Calculated properties

[r²SCAN] amorphous InGaZnO4 of low density (5.24 g/cm³), O atom (bonded to 1 In, 1 Ga and 1 Zn; 2.88 Å from the defect) at interstitial H (charge +1; as a hydroxyl; nearest metals Zn at 2.7 Å, Zn at 2.7 Å, Zn at 2.7 Å, Zn at 3.5 Å and In at 3.8 Å) (remark: not checked against measurements; a learned potential made the glass; without the cell's charged background, about 0.2 eV higher per unit of positive charge; with the core hole its sign may differ): initial-state oxygen 1s core-electron binding energy minus its mean value in the film without defects = -0.21 eV, initial-state O 1s core-level binding energy shift relative to the same atom in the defect-free structure = 0.06 eV
[r²SCAN] alpha-quartz SiO2, Bi-for-Si substitution, in its lowest form at each charge (remark: the supercell may bias an open shell's anisotropy; not checked against measurements): minimum principal component of the elastic dipole tensor for q = 0 (positive = expansive) = -0.6 eV, second-largest principal component of the elastic dipole tensor for charge state 0 (positive if the defect expands the lattice) = 7.3 eV, largest principal value of the elastic dipole tensor in charge state 0 (positive for lattice expansion) = 9.0 eV